Compound & Case & Theory & Remark & Segregation energy from a substitutional site in bulk Ru (negative if bound) [eV] \\
\hline
hafnium impurity at the (101̄1)[12̄10] symmetric tilt boundary in hexagonal close-packed ruthenium & on a Ru site at a distance of 1.9 Å from the grain boundary plane, 1 solute atom per 0.66 nm² of boundary & r2SCAN & this method missed its lab check & -0.06 \\